According to r2SCAN, beta-WP2 (+2% (100) biaxial strain) has a frequency of the lowest Γ-point optical mode (negative values denote imaginary frequencies) of 153.9 1/cm. At the MACE-MPA-0+D3(BJ) (machine-learned potential) level, Y2PdZnO6 [#148] shows an enthalpy of formation of -2.3 eV/atom. At the HSE06 level, MnCoPtNi [#47] (remark: without LO-TO splitting) shows a highest phonon wavenumber at q = 0 (without LO–TO splitting) of 253 1/cm. At the HSE06+D3 level, 2H-CrS2 (shear strain of +3.6% between the [11-20] and [0001] directions) (remark: without LO-TO splitting) shows a highest phonon wavenumber at q = 0 (without LO–TO splitting) of 555 1/cm. At the HSE06 level, Ag2ZnCd [#119] (same cell size and shape as Ag2ZnIn) shows a D(E) averaged from about 0.2 eV below to about 0.2 eV above E_F of 0.248 states/eV per atom and a mean Fermi speed of 14.82 10⁵ m/s. At the optB88-vdW level, Ba3HfZrTiO9 [#156] (-1% (0001) biaxial strain) shows a strain energy E_s of 3.084 meV/atom and an average of the two in-plane principal stresses (tension taken as positive) of -3.501 GPa. At the LDA level, YGaSe2 [#166] shows a mean atomic volume of 24 Å³ per atom. At the SG4 level, SrMg2Se3 [Immm] shows a frequency of the lowest Γ-point optical mode (negative values denote imaginary frequencies) of 39.28 1/cm, an average high-frequency dielectric constant of 6.572 and a zero-frequency electronic refractive index (directional average) of 2.563.